Q: What does r²SCAN give for an In atom (bonded to 5 O; 2.68 Å from the defect) at an O vacancy holding one H (charge -1; as H on metal; the missing O was bonded to 1 In, 1 Ga and 1 Zn; nearest metals Zn at 1.5 Å, Ga at 1.9 Å, In at 2.2 Å, Zn at 2.7 Å and In at 3.1 Å) in InGaZnO4 in a low-density amorphous state at 5.24 g/cm³ (remark: not checked against measurements; a learned potential made the glass; metals trap two of the electrons, and in HSE06 such forms are almost never as stable as charge +1; without the cell's charged background, about 0.2 eV higher per unit of positive charge; with the core hole its sign may differ)?
A: The initial-state In 1s binding energy relative to the average for indium in the defect-free film is -0.33 eV and the initial-state ΔBE(In 1s) vs. the same atom without the defect is -0.15 eV.